{"formula": "ordered In0.5Al0.5N", "sg": "#8", "case": "neutral indium monovacancy (site 2 of 3), periodic cell with 32 atoms", "xc": "LDA", "M_tot per cell [μB]": 3, "maximum local spin moment [μB]": 0.791}
{"formula": "GeO8Sr6", "sg": "#225", "case": "indium substitutional on strontium, 8.33% In-doped", "xc": "HSE06", "remark": "doubtful", "M_tot per cell [μB]": 0.000, "maximum local spin moment [μB]": 0.000}
{"formula": "AlScZr2", "sg": "#123", "case": "manganese substitutional on zirconium, 1 of 16 replaced", "xc": "PBEsol", "remark": "doubtful", "M_tot per cell [μB]": 2.624}
{"formula": "F6GeRb2", "sg": "#186", "case": "barium substitutional on rubidium (site 1 of 2), 1 of 8 replaced", "xc": "PBEsol", "remark": "doubtful: the cell isn't fully relaxed", "M_tot per cell [μB]": 0.440, "maximum local spin moment [μB]": 0.119}
{"formula": "In5Al2As7", "sg": "I-4m2", "case": "Cd substituting for In (site 3 of 3), 1 in 10", "xc": "LDA", "remark": "doubtful: the moment doesn't fit the electron count, so bands are partly filled on this k-mesh", "M_tot per cell [μB]": 0.505, "maximum local spin moment [μB]": 0.046}
{"formula": "GaInN3Sc", "sg": "#164", "case": "titanium substitutional on scandium, 1 of 8 replaced", "xc": "PBEsol", "remark": "doubtful", "M_tot per cell [μB]": 0.250, "maximum local spin moment [μB]": 0.136}
{"formula": "MgO3V", "sg": "#63", "case": "aluminum substitutional on vanadium, 1 of 8 replaced", "xc": "PBEsol+U", "M_tot per cell [μB]": 5.999, "maximum local spin moment [μB]": 1.035}
{"formula": "CrNTi", "sg": "#129", "case": "neutral chromium monovacancy, periodic cell with 24 atoms", "xc": "HSEsol", "remark": "doubtful", "M_tot per cell [μB]": 3.519, "maximum local spin moment [μB]": 2.960}
{"formula": "alpha-MoNiO4", "case": "tungsten substitutional on molybdenum (site 1 of 2), 1 of 4 replaced", "xc": "r2SCAN+rVV10", "M_tot per cell [μB]": 8, "maximum local spin moment [μB]": 1.662}
{"formula": "Al6AsP2Sb3", "sg": "#156", "case": "tin substitutional on antimony (site 1 of 3), 1 of 12 replaced", "xc": "PBEsol", "remark": "doubtful: the moment doesn't fit the electron count, so bands are partly filled on this k-mesh", "M_tot per cell [μB]": 0.556, "maximum local spin moment [μB]": 0.083}
{"formula": "AuCrSe4", "sg": "#10", "case": "tantalum substitutional on chromium, 1 of 4 replaced", "xc": "r²SCAN", "remark": "doubtful: the moment doesn't fit the electron count, so bands are partly filled on this k-mesh", "M_tot per cell [μB]": 2.684, "maximum local spin moment [μB]": 2.980}
{"formula": "AlCuTe2", "sg": "#122", "case": "nickel substitutional on aluminum, 10% Ni-doped", "xc": "r²SCAN", "remark": "doubtful: the moment doesn't fit the electron count, so bands are partly filled on this k-mesh", "M_tot per cell [μB]": 2.766, "maximum local spin moment [μB]": 1.189}
{"formula": "BaCuScSe3", "sg": "#11", "case": "bromine substitutional on selenium (next to 1 Cu and 2 Sc), 1 of 12 replaced", "xc": "HISS", "remark": "doubtful", "M_tot per cell [μB]": 0.500, "maximum local spin moment [μB]": 0.111}
{"formula": "AcI6Na2Rb", "sg": "#146", "case": "neutral iodine monovacancy (3-fold site), periodic cell with 30 atoms", "xc": "r2SCAN+rVV10", "M_tot per cell [μB]": 1, "maximum local spin moment [μB]": 0.133}
{"formula": "F8Ge2Sn", "sg": "#12", "case": "sulfur substitutional on fluorine (site 3 of 3), 1 of 24 replaced", "xc": "LDA", "M_tot per cell [μB]": 1, "maximum local spin moment [μB]": 0.356}
{"formula": "Rb2Mn3S4", "sg": "Ibam", "case": "neutral O interstitial, 36-atom cell", "xc": "r2SCAN+rVV10", "remark": "not the ground state", "M_tot per cell [μB]": 60, "maximum local spin moment [μB]": 4.411}